First-principles data

- SiO<sub>2</sub> on (110)-oriented Si, Si dangling bond (backed by three Si, a centre of the Pb family) with added H near the interface, 0.9 Å from interface 2 on the Si side: HISS (remark: one site in one model; shallow levels aren't counted; a lower structure may be missing) stable charge across the gap of Si 0.00 e